Computed values

r²SCAN predicts that S impurity at the Σ7 (321)[1̄11] symmetric tilt grain boundary of face-centered cubic Rh (most stable interstitial site, one solute atom per 0.81 nm²) (remark: this method missed its lab check) has a segregation energy from a substitutional site in bulk Rh (negative if bound) of -1.41 eV.